crystal  space group  system  method  remark  result  expt.
Al2Co3Mn  P4/mmm, #123  -  r²SCAN  -  C13 119.4 GPa; C33 307.7 GPa; C44 153.9 GPa; max. atomic spin moment ms 3.174 μB; Poisson's ratio (Voigt–Reuss–Hill average) 0.217; longitudinal acoustic velocity (polycrystalline average) 7.041 km/s  -
Rh4CoAl5  P4/mmm  -  DFT-LDA  doubtful: it includes the strain energy of another functional's geometry  E_f -1.0 eV per atom  -
SScSe  C2/m, #12  (001) surface, t_film = 15.1 Å  HSE  -  E_surf 0.3 J/m²  -
BiMg14Mn  P-6m2, #187  neutral magnesium vacancy (next to 12 Mg), 32 atoms/cell  r²SCAN  -  average outward relaxation of the first-neighbor shell around the defect -0.025 Å; largest displacement magnitude among host-lattice atoms 0.074 Å  -
Ca2O4Sn  Pbam, #55  boron incorporated on the tin sublattice, sublattice concentration 1/4  HSE  doubtful  calculated largest eigenvalue gap in the neighborhood of the Fermi level 2.416 eV  undoped Ca2O4Sn (Pbam): band gap 5.05 eV
bcc Fe  -  substitutional palladium dopant, dopant: Pd, 12.5%  HSE  -  DOS within ~0.4 eV of EF 0.472 states/eV per atom; near-EF spin polarization -51.14 %; net spin magnetisation per cell 21.09 μB; max. atomic spin moment ms 3.198 μB  -
AlFe2Ta  P4/mmm, #123  neutral iron vacancy, pure-element reservoirs, 32-atom supercell  SCAN+rVV10  doubtful: it includes the strain energy of another functional's geometry  E_form 1.7 eV  -
HfO2  Pca21, #29  -  BEEF-vdW  -  calculated largest eigenvalue gap in the neighborhood of the Fermi level 4.438 eV; calculated electronic gap between occupied and empty levels 4.438 eV  HfO2 (amorphous): band gap 5.7 eV (electron energy loss spectroscopy)
Sr2Cu3NiAs4  P-4m2  -  r²SCAN  -  DOS within ~0.4 eV of EF 0.416 states/eV per atom  -
Ca2I6Pb  P-31m, #162  neutral hydrogen at an interstitial site, 27 atoms/cell  DFT-LDA  -  net spin magnetisation per cell 1 μB; max. atomic spin moment ms 0.203 μB  -
ZrRhCuIn  -  (110) film, about 9 Å thick, with Au for the outermost Cu  HSE12+SOC  -  work function Φ 4.2 eV  -
BiCaPd3  Imma, #74  neutral palladium-on-bismuth antisite, 30 atoms/cell  OFR2  -  DOS within ~0.4 eV of EF 0.524 states/eV per atom  -
Cd3Mg2Se2Te3  Imm2, #44  -  HSE  -  V/N 32 Å³/atom  -
RhPt5  Cmmm  (100) surface, 9.7 Å film  HSE12  -  work function Φ 5.7 eV  -
Ge3NZr5  P63/mcm, #193  -  GGA-PBEsol  -  incompressibility 155 GPa  -
Ca2ClN  P63/mmc, #194  (11-20) surface, t_film = 9.0 Å  HISS  -  valence band maximum below the vacuum level 4.0 eV  -
Al4ScY5  P4/mmm, #123  (110) surface, t_film = 7.5 Å  r2SCAN+SOC  -  DOS within ~0.2 eV of EF 1.186 states/eV per atom  -
Br5Cs2Ni  I4mm, #107  (100) surface, t_film = 15.0 Å  r²SCAN  -  max. atomic spin moment ms 0.925 μB  -
C2Mo5N6Ta6V  Cm, #8  two solute atoms near each other  GGA-PBEsol  doubtful: the reference from which the result counts may be unsound  energy change ΔE on forming the pair from isolated defects -0.693 eV  -
SrFe2ZrO6  Pmn21  (110) surface, 8.8 Å film  WC  not the ground state  work function Φ 3.4 eV  -
CdI2-type VBr2  P-3m1  sheet, 2 layers  MS0  not the ground state  electron affinity (EA) 2.6 eV  -
Hf2Se6Sn  -  lead incorporated on the tin sublattice in a sheet, sublattice concentration 1/4  sX-LDA  -  calculated largest eigenvalue gap in the neighborhood of the Fermi level 0.677 eV; calculated electronic gap between occupied and empty levels 0.290 eV  -
Ni4Si4Zr3  Immm, #71  -  GGA-PBEsol  -  E_f -1.0 eV per atom  -
Mo2Si4TaTi  Pmm2, #25  neutral molybdenum-on-titanium antisite, 32 atoms/cell  r²SCAN  -  DOS within ~0.4 eV of EF 0.474 states/eV per atom  -
Ca2In2S5  P-3m1, #164  isolated sheet, 1-layer  rVV10  -  cleaving energy 0.3 J/m²  -
In8P5Sb3  Cm  neutral Li interstitial, 32-atom cell  r²SCAN  -  largest displacement magnitude among host-lattice atoms 0.090 Å  -
Ba4N2BrI  C2/m  -  r²SCAN  doubtful  mh* (harmonic average over directions) 1.608 m₀  -
GdGe2MnO7  Cmme, #67  neutral argon at an interstitial site, 44 atoms/cell  GGA-PBEsol  -  calculated largest eigenvalue gap in the neighborhood of the Fermi level 1.357 eV; calculated electronic gap between occupied and empty levels 1.357 eV  -
NiCuAl  Cmcm  (001) surface, 9.5 Å film  GGA-PBEsol  -  calculated band gap 0.0 eV  -
stannite Ag2S4SnZn  -  niobium incorporated on the tin sublattice, sublattice concentration 1/4  N12-SX  -  calculated electronic gap between occupied and empty levels 0.623 eV; net spin magnetisation per cell 0.999 μB; max. atomic spin moment ms 0.728 μB  -
Hg2Se2Te5Zn5  P1, #1  -  r²SCAN  -  calculated largest eigenvalue gap in the neighborhood of the Fermi level 0.697 eV; calculated electronic gap between occupied and empty levels 0.697 eV  -
Al2O3  C2/c, #15  (001) surface, t_film = 11.6 Å  HSE  -  average nearest-neighbour interatomic distance 1.747 Å; film thickness t from the outermost nuclear positions 10.56 Å; minimum atomic pair distance r_min 1.644 Å  -